Calculated properties

| formula | space group | case | theory | remark | result |
|---|---|---|---|---|---|
| amorphous InGaZnO₄ with a low mass density of 4.75 g cm⁻³ | - | In atom (bonded to 5 O at 2.08 to 2.18 Å), quenched, defect-free, sample ID 5 | DFT-r2SCAN | such values missed their lab check, which had only other elements; a learned potential made the glass | ¹¹⁵In quadrupolar coupling constant C_Q -210 MHz; asymmetry ηQ of the quadrupole coupling tensor 0.66 |
| amorphous SiO₂ with a methylated surface, used as a model of SiOCH, having 2.8 Si-CH₃ and 1.4 OH per square nanometer | - | reaction O-H* + GeH4 → O-GeH3* + H2, 1.45 nm² surface unit cell, gas-phase pressure of 10 Pa | transition-state theory on r2SCAN+rVV10 | this method missed its lab check on sticking probabilities; one patch of a glass that a learned potential made; the slab may have a lower form | log10 of net reaction events per site per second at 150 °C, disregarding competing reactions -18.5; log10 of net reaction events per site per second at 250 °C, disregarding competing reactions -14.7; log10 of net reaction events per site per second at 350 °C, disregarding competing reactions -12.0; log10 of net reaction events per site per second at 450 °C, disregarding competing reactions -10.1 |
| clean, 2×1-reconstructed (001) face of silicon | - | band of the rock of GeH3 bonded to Ge (2 modes per cell) at the reacting site after the step GeH4(g) → GeH3* + H* (at neighbouring atoms of two dimers in one row (bare Si and bare Ge)), A_cell = 2.4 nm² | r2SCAN+rVV10 | not checked against measurements; this method's intensities are noisy on Si and Ge, and weak ones by twofold or more; the product may have lower forms | absolute IR intensity A per cell (E-field perpendicular to the surface) 0.9 km/mol |
| clean α-Al₂O₃(0001) | - | surface O atom (bonded to H and 3 Al; donating an H bond to O; 0.1 Å below the adsorbate-free surface's top heavy atom) beside reacted EtCOOH (split into C3H5O2 (on Al) and H (on O)), adsorption density 0.73 nm⁻² | r2SCAN+rVV10 | other products may be lower | length of the O–H bond 1.03 Å; shortest O–Al bond 1.83 Å; O-Al bond length (max) 2.01 Å; d(H···O) of the donated H-bond 1.52 Å |
| monoclinic hafnium oxide | P2₁/c | point defect P_Hf, charge +1, C1 symmetry, local vibrational mode: the 4th highest of 4, mainly a stretch of O-P | DFT-r2SCAN | its lab check passed, but had no case like this; may lie within the host's longitudinal optical band | harm. freq. 862 cm⁻¹; harmonic vibrational frequency with ¹⁸O substituted for ¹⁶O at an O site 1.59 Å from the defect P atom 834 cm⁻¹ |
| Mo Σ5 (001) twist GB (bcc) with Sn | - | one impurity atom per 0.99 nm² | DFT-r2SCAN | not checked against measurements | surface binding energy of the solute relative to a substitutional site in bulk Mo, negative for binding, at the most stable site on either fracture surface -2.73 eV |
| reaction Rh(EtCp)* + H* → Rh* + EtCpH* on Rh(211) | - | EtCpH: 1-ethylcyclopentadiene | harmonic transition-state theory on optB88-vdW//rev-vdW-DF2 | the same calculation in rev-vdW-DF2 missed its lab check on barriers; the saddle is only one stage's, and another may be higher; DFT didn't follow the whole path; the saddle is mainly another motion than the bond's breaking | log10 of the forward rate coefficient in s⁻¹ per surface site at 200 °C, for unit coverages of the reactants -0.4; log10 of the forward rate coefficient in s⁻¹ per surface site at 300 °C, for unit coverages of the reactants 1.8; log10 of the forward rate coefficient in s⁻¹ per surface site at 400 °C, for unit coverages of the reactants 3.3; log10 of the backward rate constant in site⁻¹ s⁻¹ at 300 °C and unit coverages 6.1 |
| bare Cu(100) surface | - | reaction Hf(NEtMe)4 → C12H31HfN4* + H* (by C-H scission; Hf(NEtMe)4 = tetrakis(ethylmethylamido)hafnium), slab cell with a surface area of 1.01 nm² | rev-vdW-DF2//r2SCAN+rVV10 | r2SCAN+rVV10 missed its lab check on barriers; crowded by its periodic images | reaction barrier from the adsorbed state 1.00 eV; transition-state energy relative to the separated reactants -0.56 eV |
| Cr migration along the Σ5 (310)[001] symmetric tilt grain boundary in fcc Au | - | - | DFT-PBEsol | the same calculation in r2SCAN missed its lab check; may depend on the cell's width; metastable, as the host can rebuild around the defect | Em of the Cr interstitial/interstitialcy along [001] 0.37 eV; Em of the Cr interstitial/interstitialcy along [13̄0] 0.58 eV |
| gaseous [Zn(NiPr2)2]2 | - | - | PBE0-D3(BJ) | - | dipole moment 0.37 D; ε_HOMO -5.00 eV; calculated HOMO-LUMO energy gap 4.75 eV; ZPE 2050.7 kJ mol⁻¹; S⦵(298 K) 982 J/(mol K); harmonic IR peak position of the most intense band 3125 cm⁻¹ |
| bare Ru(0001) | - | reaction HfCl4 → HfCl3* + Cl* at a full inhibitor layer of iodoethane (bound by EtI → C2H4* + I* + ½ H2; 2.5 per nm²), less one molecule per cell,, 1.57 nm² cell, gas at 10 Pa | transition-state theory on rev-vdW-DF2//r2SCAN+rVV10 | not checked against measurements; from a constrained structure, not a true saddle; with estimated vibrations | Arrhenius activation energy of the surface reaction starting from the adsorbed state at 250 °C 0.47 eV; log10(k/s⁻¹) from the adsorbed state at 250 °C 8.6; log10(k_rev/s⁻¹) at 250 °C 9.1; log10 of the gross forward rate per site in s⁻¹ at 250 °C, not corrected for the reverse reaction 4.1 |
| surface reaction CH₃OH(ads) + F(ads) → CH₃O(ads) + HF(ads) on Ir(111) | - | - | harmonic transition-state theory on optB88-vdW//rev-vdW-DF2 | the same calculation in rev-vdW-DF2 missed its lab check on barriers | log10 of the backward rate constant in site⁻¹ s⁻¹ at 300 °C and unit coverages 12.9 |
| gaseous GeCl3N(CH3)2 | - | - | ωB97X-D3(BJ) | - | dipole moment 2.66 D |
| cyclo[CH2CHCHCHCHCH] adsorbed on Mo/Si-terminated tetragonal MoSi2(110) | - | - | r2SCAN+rVV10//rev-vdW-DF2 | the same calculation in rev-vdW-DF2 missed its lab check | formation energy with CH₄(g) and H₂(g) as reference states 6.00 eV |
| amorphous In-Ga-Zn-O (In:Ga:Zn = 1:1:2) | - | O atom (bonded to 1 In, 1 Ga and 2 Zn; 3.71 Å from the defect) at interstitial H (charge -1; as H on metal; nearest metals Zn at 1.7 Å, Zn at 1.7 Å, Zn at 2.7 Å, In at 2.9 Å and Zn at 3.0 Å) | LAK on r2SCAN geometries | such values missed their lab check; a learned potential made the glass; usually not the lowest form at this charge | ¹⁷O quadrupole coupling C_Q (eQV_zz/h) -2.13 MHz |
| cleavage of the Ge–Ge bond in the Ge cluster model GeH₂(GeH₃)-GeH₃ by aqueous H₂F₃⁻ | - | direct mechanism with no adduct intermediate, 3 additional explicit waters, etchant concentration 1 mol/L | ωB97M-V/SMD//B3LYP-D4 | this method missed its lab check | ΔGRC relative to isolated reactants (T = 25 °C) 29.2 kJ mol⁻¹; free-energy barrier from the separated reactants for Ge–F bond formation and Ge–Ge bond cleavage with 3 hydrogen transfers at 25 °C 147.8 kJ mol⁻¹; ΔG of the product complex vs. separated reactants (25 °C) 33.2 kJ mol⁻¹ |
| ZB gallium arsenide | - | V_Ga-N_As associate, charge -1, spin 1, about Cs symmetry, nucleus: As with 4 Ga at 2.45 to 2.48 Å, 4.08 Å from the atom with the most spin, mean of 2 alike | DFT-HSE06 | - | arsenic-75 quadrupolar coupling constant CQ 13.5 MHz; asymmetry of the EFG tensor 0.46; net spin within the atom's Voronoi cell 0.043 electrons; spin-up minus spin-down s occupation in the atom's PAW sphere 0.001 electrons; Np↑ − Np↓ in the atom's PAW sphere 0.025 electrons |
| cation-codoped polar orthorhombic ZrO₂ containing Y (12.5% of cation sites) and Nb (12.5% of cation sites) | - | zero stress, single Zr₂₄Y₄Nb₄O₆₄ SQS cell, homogeneous polarization switching with polar and spacer layers interchanged | HSE06 on r2SCAN+rVV10 geometries | - | calculated band gap Eg (at the transition state) 4.71 eV |
| [Ru(C₃H₄N₂)(H₂O)₅]²⁺ in aqueous solution | - | octahedral, singlet, ligand bound by 1 ring N, protonated at ring N; ligand, in any protonation state: imidazole | ωB97M-V/SMD//B3LYP-D4 with no outer waters | - | ε_HOMO -8.126 eV; lowest unoccupied MO energy (orbital may be spatially diffuse) 0.404 eV; ΔG_solv (implicit solvent) -829.9 kJ mol⁻¹; dipole moment about the center of mass 7.03 D |
| (011) wall between head-to-tail 90° domains in the polar o-phase (Pca21) of Hf₀.₇₅Zr₀.₂₅O₂ | - | a twin that exchanges b and c, by the operation (a,c,-b), cations ordered with one Zr in each 12-atom cell | DFT-PBEsol | not checked against measurements | domain wall energy 555.3 mJ/m²; DW motion barrier for a uniform one-step displacement of the whole wall, O confined to its cation tetrahedron 128.9 mJ/m²; ΔP across the domain wall with O confined to its cation tetrahedron 77.1 μC/cm² |
| freestanding InSe monolayer with one In vacancy | - | - | DFT-HSE06 | the defect holds the carrier little better than the perfect sheet does; a lower state was found; such values missed their lab check | double donor level (+2/+1) above Ev -0.59 eV; double donor level (+2/+1) below Ec 2.86 eV; charge-state transition energy E(+2/+1) on the absolute vacuum scale -7.02 eV |
| first transition state in the aqueous oxidation of the Si-Si bond of Si(SiH3)(OH)2-SiH3 (a cluster model of silicon) by HO2⁻ | - | 3 further explicit waters, etchant at 1 mol/L, multistep oxidation; at this point: Si-O forms | B3LYP-D4/C-PCM | - | Si-Si bond distance (bond to the leaving group) 2.346 Å; magnitude of the imaginary wavenumber 63 cm⁻¹; length of the forming Si–O bond 2.311 Å; angle θ between the incipient bond and the bond to the leaving group (LG) 77 degrees |
| an isolated pair of neutral Ru and Cd atoms | - | lowest electronic state found, spin-unrestricted | scalar-relativistic r2SCAN | - | total spin squared ⟨S²⟩ at an interatomic distance of 2.4 Å 6.05; total spin squared ⟨S²⟩ at an interatomic distance of 2.6 Å 6.05 |
| the gas-phase reaction Hf(MeCp)2(CH3)2 + cyclo[NHSiH2NHSiH2] → Hf(cyclo[NSiH2NHSiH2])(MeCp)2(CH3) + CH4 | - | second reactant: a molecular model of a silazane ring of two Si; surface modeled: silicon nitride | r2SCAN-D4//ωB97X-D3(BJ) | not checked against measurements; a structure keeps a stray imaginary mode | enthalpy change from reactants to products at 298 K -138.6 kJ mol⁻¹ |
| gas-phase silylation reaction InCl₃ + SiH₄ → In(SiH₃)Cl₂ + HCl | - | - | r2SCAN-D4//ωB97X-D3(BJ) | not checked against measurements | ΔH‡(298 K) relative to separated reactants on the singlet surface 111.1 kJ mol⁻¹ |
| tetragonal barium titanate | - | point defect W_Ba | DFT-r2SCAN | the perfect host is probably unstable at 0 K | d_min(W–O), q = +4 1.84 Å; distance of the W atom from the lattice site, charge +4 1.02 Å; d_min(W–O), q = +3 1.82 Å; distance of the W atom from the lattice site, charge +3 1.04 Å; d_min(W–O), q = +2 1.98 Å; distance of the W atom from the lattice site, charge +2 0.98 Å |
| wurtzite AlN co-doped with Sr (8.33% of cation sites) and Zr (8.33% of cation sites) | - | cell and ions relaxed to zero stress, one Al₄₀Sr₄Zr₄N₄₈ SQS cell, single ferroelectric domain | DFT-r2SCAN | not checked against measurements | stress-form piezoelectric constant (e33) 1.42 C/m2; stress-form piezoelectric constant (e31) -0.56 C/m2; stress-form piezoelectric constant (e15) -0.38 C/m2; effective piezoelectric stress coefficient e31,f of a clamped film -1.09 C/m2 |
| CuAl | C2/m | Cu on Al's site, site of multiplicity 4 and symmetry m, lowest such form found, cell with β = 125° | PBEsol + dilute-defect thermodynamics | not checked against measurements | E_f^eff (300 °C, stoichiometric) 0.75 eV; apparent activation energy of defect formation at 300 °C for a 0.2 at.% Al excess 1.34 eV; apparent activation energy of defect formation at 300 °C for a 0.2 at.% Cu excess 0.35 eV |
| loss of one Cl atom from adsorbed SiHCl₃ to the surface, forming SiHCl₂* and Cl*, on Si-terminated TaSi₂(101̄2) | - | - | optB88-vdW//rev-vdW-DF2 | not checked against measurements | reaction energy with each species adsorbed separately -0.84 eV |
| AlMe2Cl adsorbed on fluorinated monoclinic ZrO2(001), with 7.5 bridging F per nm² | - | molecular adsorption, coverage 0.93 nm⁻² | rev-vdW-DF2//r2SCAN+rVV10 | not checked against measurements; counts from the monomer, though the vapour can be largely dimers | adsorbate binding energy Eb (more negative = stronger binding) -1.73 eV |
| YSi | Cmcm | interstitial Cl | r2SCAN + defect scattering theory | not checked against measurements | orientationally averaged specific residual resistivity (dilute limit) 37.2 μΩ cm per at.%; specific residual resistivity along the a axis (dilute limit) 60.9 μΩ cm per at.%; dρ_0,b/dc (c → 0) 40.9 μΩ cm per at.%; c-axis residual resistivity per atomic percent in the dilute limit 9.65 μΩ cm per at.% |
| CH3CCH adsorbed on Mo/N-terminated β-Mo2N(001) | - | - | optB88-vdW//rev-vdW-DF2 | the same calculation in rev-vdW-DF2 missed its lab check on binding energies | adsorption free energy in the harmonic approximation at 200 °C and 10 Pa -1.38 eV; adsorption free energy in the harmonic approximation at 300 °C and 10 Pa -1.10 eV; adsorption free energy in the harmonic approximation at 400 °C and 10 Pa -0.82 eV |